DFT results

Calculations on Li3MoF6 in R3 with r2SCAN+U yield a density of 3.65 g/cm³ and an energy above competing phases of 6 meV/atom. Calculations on HgK$_4$As$_2$ in #166 with r2SCAN+rVV10 yield a density of 3.23 g/cm³, an energy above competing phases of -67 meV/atom and a cohesive energy of 2.06 eV/atom.